Calculated properties

* half-Heusler RuNbSb [F-43m]: r2SCAN total magnetic moment per atom 0.00 μB/atom
* Ta2SnMg2O9 [R-3c]: HSE06 total magnetic moment per atom 0.00 μB/atom